Calculated properties

## amorphous InGaZnO4 of low density (4.75 g/cm³), In atom (with a share of the trapped electrons; neighbours O at 2.10, 2.26, 2.31, 2.42 and 2.53 Å; nearest metal Zn at 2.70 Å; 2.94 Å from the defect) at interstitial H (charge -1; as a hydroxyl; nearest metals Zn at 2.5 Å, In at 2.9 Å, Ga at 3.3 Å, Ga at 3.4 Å and Zn at 3.6 Å)
r²SCAN results
remark: not checked against measurements; a learned potential made the glass; it may ionize in a larger cell; metals trap two of the electrons, and in HSE06 such forms are almost never as stable as charge +1; without the cell's charged background, about 0.2 eV higher per unit of positive charge; with the core hole its sign may differ
initial-state In 1s binding-energy shift (relative to its element's mean in the defect-free film): -0.05 eV
initial-state In 1s binding-energy shift (relative to the same atom without the defect): -0.09 eV